Calculated properties

LaLu5IrTe2 (Amm2) / MACE-MPA-0 (machine-learned potential) / Voigt–Reuss–Hill shear modulus 26.06 GPa / E_Hill 69.13 GPa / highest Γ-point phonon frequency of the simulation cell 126.5 1/cm / Poisson's ratio (Hill) 0.326 / longitudinal wave velocity of the polycrystalline aggregate 3.159 km/s / aggregate shear-wave velocity V_S 1.604 km/s
ordered Ba2Si0.5Ge0.5 (R-3m) / DFT (PBEsol) / Voigt–Reuss–Hill shear modulus 10.66 GPa / E_Hill 27.69 GPa / elastic modulus C11 36.42 GPa / elastic modulus C12 14.47 GPa / elastic modulus C13 18.11 GPa / elastic modulus C33 32.56 GPa
Pd1 Ta4 V1 (Amm2) / MACE-MPA-0 (machine-learned potential) / Voigt–Reuss–Hill shear modulus 56.02 GPa / E_Hill 153.4 GPa / highest Γ-point phonon frequency of the simulation cell 192.9 1/cm / formation energy referenced to the Cmmm phases of V5Pd and Ta5Pd 12.17 meV atom⁻¹ / Poisson's ratio (Hill) 0.369 / longitudinal wave velocity of the polycrystalline aggregate 4.332 km/s
Bi1 N1 O1 Th2 (I-4m2) / MACE-MPA-0 (machine-learned potential) / Voigt–Reuss–Hill shear modulus 45.11 GPa / E_Hill 116.2 GPa / elastic modulus C11 172.2 GPa / elastic modulus C12 68.29 GPa / elastic modulus C13 48.22 GPa / elastic modulus C33 153.7 GPa
Cd3 Hf4 Pt4 Zn1 (P-1) / PET-OMat-S (machine-learned potential) / Voigt–Reuss–Hill shear modulus 48.13 GPa / E_Hill 130.1 GPa / highest Γ-point phonon frequency of the simulation cell 201.9 1/cm / formation energy referenced to the Cmcm phases of HfPtZn and HfPtCd 16.71 meV atom⁻¹ / Poisson's ratio (Hill) 0.352 / longitudinal wave velocity of the polycrystalline aggregate 3.866 km/s
Ag1 Co3 Pd2 Sb6 (R-3) / PET-OMat-S (machine-learned potential) / Voigt–Reuss–Hill shear modulus 37.52 GPa / E_Hill 99.69 GPa / highest Γ-point phonon frequency of the simulation cell 220.8 1/cm / formation energy referenced to the P-3m1 phases of CoPdSb2 and CoAgSb2 8.226 meV atom⁻¹ / Poisson's ratio (Hill) 0.329 / longitudinal wave velocity of the polycrystalline aggregate 4.092 km/s
Bi1 Nb1 Ti6 (Amm2) / PET-OMat-S (machine-learned potential) / Voigt–Reuss–Hill shear modulus 31.55 GPa / E_Hill 86.10 GPa / Poisson's ratio (Hill) 0.365 / longitudinal wave velocity of the polycrystalline aggregate 4.707 km/s / aggregate shear-wave velocity V_S 2.172 km/s / θ_D from elastic constants 276.5 K
Ti3Ru (Immm) / PET-OMAD-S (machine-learned potential) / Voigt–Reuss–Hill shear modulus 69.47 GPa / E_Hill 178.9 GPa / Poisson's ratio (Hill) 0.287 / longitudinal wave velocity of the polycrystalline aggregate 5.897 km/s / aggregate shear-wave velocity V_S 3.222 km/s / θ_D from elastic constants 432.1 K